DFT results

Y₂BiSbO₈ [Cmmm], neutral Bi antisite on the Y site (Bi(Y)), 24-atom cell, chemical potentials of the pure elements by LDA -> formation enthalpy 7.05 eV